{"compound": "O vacancy with added NH near the interface of Al2O3 on GaN(0001)", "system": "interface 1, GaN (0001) (Ga face)/amorphous Al2O3, d = 0.8 Å into the Al2O3", "method": "r2SCAN", "remark": "one site in one model; this method missed its lab check", "length of the N-H bond, charge 0 [Å]": 1.019, "harmonic wavenumber of the N-H stretching vibration for charge state 0 [cm^-1]": 3451, "anharmonic ν(N-H), q = 0 [cm^-1]": 3303, "harmonic vibrational frequency of the N-D stretch, charge 0 [cm^-1]": 2521, "N-D local vibrational mode (LVM) frequency with anharmonic correction, charge state 0 [cm^-1]": 2442}
{"compound": "Mn_Ni substitution at the CSL Σ5 (210)[001] symmetric tilt boundary in CaF2-structured NiSi2", "system": "Ni substitutional site, 1.9 Å off the boundary plane, 1 solute/1.30 nm²", "method": "r2SCAN", "remark": "not checked against measurements", "energy change on moving the solute from a substitutional site in bulk NiSi2 to the segregation site [eV]": 0.32}